Simulation summary

GGA-PBEsol gives a (111)-oriented Y2FeGa6 surface in Fm-3m, #225 (thickness t = 19.8 Å) a density of states within about 0.2 eV of the Fermi level of 0.512 states/eV per atom, a spin polarisation near the Fermi level of -32.91 % and a largest spin moment on one atom of 1.899 μB.

HSE predicts that the (010) surface of VNiGe in P21/m (10.1 Å film) (remark: doubtful: it includes the strain energy of another functional's geometry) has a surface energy of 2.25 J/m2.

HSE12 predicts that the neutral point defect Va_Si (next to 2 Hf, 2 Si and 4 Ti) in HfTi2VSi8 in P1, #1 (36-atom simulation cell) has a density of states within about 0.4 eV of the Fermi level of 0.226 states/eV per atom.

rVV10 predicts that the point defect As_S (site 1 of 3) in PtTa2S6 in C2/m, #12 (1 in every 18 substituted) has a substitution energy of 1.66 eV.

PBEsol+DMFT predicts that rutile molybdenum dioxide in P4_2/mnm, #136 has a largest lasting moment of a d shell in the paramagnet of 0.118 μB, a largest instantaneous moment of a d shell of 1.640 μB and a mass enhancement of the quasiparticles of 1.232.

SOGGA predicts that a (100) film of YRu2GeSi (about 8 Å thick) has a work function of 4.41 eV.

GGA-PBEsol predicts that a (11-20)-oriented Mo2GaB surface in P6_3/mmc, #194 (thickness t = 6.2 Å) has a surface energy of 3.06 J/m2.

r²SCAN predicts that vanadium on the titanium site (site 2 of 2) in AgCrTiS4 in P2, #3 (1 in every 4 substituted) has a lattice constant a of 5.952 Å, a lattice constant b of 6.965 Å, a lattice constant c of 6.463 Å, a mean distance from the doped site to its 6 nearest neighbours of 2.393 Å and a change in volume per atom of -0.309 %.

LDA predicts that Ge substituting for Al (site 2 of 6) in Re4Al11 in P-1 (4.55% Ge) has a density of states within about 0.4 eV of the Fermi level of 0.197 states/eV per atom.

GGA-PBEsol gives Ba3ScTi2O9 in P-3m1, #164 a density of states within about 0.4 eV of the Fermi level of 0.554 states/eV per atom and a largest spin moment on one atom of 0.083 μB.

r²SCAN predicts that CoPd2Ge7Sb in P1, #1 has a formation energy of 0.03 eV/atom.

HSE predicts that the neutral point defect Va_Ca in BaCaBiBr in R-3m, #166 (32-atom simulation cell) has a theoretical widest gap near the Fermi level of 1.455 eV, a theoretical gap between filled and empty levels of 0.248 eV, a net spin moment of the cell of 2 μB and a largest spin moment on one atom of 0.308 μB.

GGA-PBEsol gives the point defect Li_Mg in MgGd3O in R-3m, #166 (1 in every 6 substituted) a lattice constant a of 6.799 Å, a lattice constant c of 8.358 Å, a mean distance from the doped site to its 12 nearest neighbours of 3.403 Å and a change in volume per atom of -0.157 %.

r²SCAN+SOC gives a (110)-oriented Zr2PdGa surface in P4/mmm, #123 (thickness t = 10.7 Å) a work function of 3.84 eV.

PET-OMAD-S (machine-learned potential) predicts that the neutral point defect Ga_In (site 2 of 3) in ordered In0.75Ga0.25As in P3m1, #156 (32-atom cell, chemical potentials of the pure elements) has a formation energy of -0.16 eV.

r²SCAN+SOC predicts that the point defect Si_P (next to 1 La, 2 Sc and 3 Y) in LaY2ScP4 in P2/m, #10 (1 in every 16 substituted) has a density of states within about 0.4 eV of the Fermi level of 0.212 states/eV per atom.

MS-B86bl predicts that the point defect Cd_Al (site 1 of 3) in ordered In0.25Al0.75N in R3m, #160 (1 in every 12 substituted) (remark: doubtful: the moment doesn't fit the electron count, so bands are partly filled on this k-mesh) has a net spin moment of the cell of 0.747 μB and a largest spin moment on one atom of 0.163 μB.

HSEsol gives the neutral point defect Va_Ir in W2IrRh in I4/mmm, #139 (32-atom simulation cell) a density of states within about 0.4 eV of the Fermi level of 0.441 states/eV per atom.

HLE17 predicts that Cd2HfTiO6 in R3 (remark: doubtful) has a hole mass (harmonic mean over directions) of 2.027 m_e.

HSE predicts that the point defect Sn_Ga (next to 3 N) in GaAlNAs in Cm, #8 (1 in every 9 substituted) has a substitution energy of 1.60 eV.

PET-MAD-S 1.6 (machine-learned potential) predicts that V4GaGeC2 in P-6m2, #187 has a volume of 11.8 Å³/atom.

GGA-PBEsol predicts that a (110)-oriented film of CrAl (approximately 11 Å thick) (remark: doubtful) has a magnetic moment of 0.22 μB/atom.

HSE gives a (10-11)-oriented Mg4Au2In surface in R-3m, #166 (thickness t = 7.9 Å) a work function of 3.44 eV.

mBEEF predicts that a (100)-oriented Al6AsSb5 surface in C2, #5 (thickness t = 6.4 Å) has an electron affinity of 5.07 eV.